Computed values

Ti3NiPd3 intermetallic [C2/m] by r2SCAN => nearest neighbours (Ti–Ni) 2.44 Å, nearest neighbours (Ni–Pd) 2.52 Å, nearest neighbours (Ti–Pd) 2.57 Å
Zr6ZnN [P-1] by r2SCAN => nearest neighbours (Zr–N) 2.20 Å, nearest neighbours (Zr–Zn) 2.72 Å
Na2TbWO4(PO4) [Ibca] by r2SCAN => nearest neighbours (P–O) 1.54 Å, nearest neighbours (W–O) 1.77 Å, nearest neighbours (Na–O) 2.27 Å, nearest neighbours (Tb–O) 2.29 Å
Fe3O2F4 [Cmmm] by r²SCAN+U => nearest neighbours (Fe–O) 1.92 Å, nearest neighbours (Fe–F) 1.94 Å
La8CoRh3 intermetallic [R-3m] by r2SCAN => nearest neighbours (La–Co) 2.79 Å, nearest neighbours (La–Rh) 2.85 Å
Mg4MnTe4S [I-4] by r²SCAN+rVV10 => nearest neighbours (Mg–S) 2.47 Å, nearest neighbours (Mn–Te) 2.72 Å
Ti4NbAl intermetallic [Cmcm] by r2SCAN => nearest neighbours (Ti–Ti) 2.65 Å, nearest neighbours (Nb–Al) 2.77 Å
Ba3Cu2Si4 (barium copper silicide) [C2/m] by r2SCAN => nearest neighbours (Cu–Si) 2.38 Å, nearest neighbours (Si–Si) 2.39 Å, nearest neighbours (Ba–Si) 3.44 Å